DFT results

- bond-switch-generated a-SiO2 of normal density, reaction Si-O + HCl → Si-Cl + H-O of one molecule with one Si-O bond, reactant complex, one 1.63 Å Si–O bond chosen for a low-energy product, attacked Si bonded to 4 O, leaving O bonded to 2 Si at 130° to the reacting bond: r²SCAN+rVV10 (remark: the glass is a bond-switching model) internuclear distance r between the attacked silicon and the leaving oxygen 1.63 Å, Si–Cl distance (attacked atom to the molecule's Cl) 3.74 Å, interatomic distance between the reacting molecule's Cl and the migrating H 1.30 Å, distance d(O–H) between the leaving and transferred atoms 4.04 Å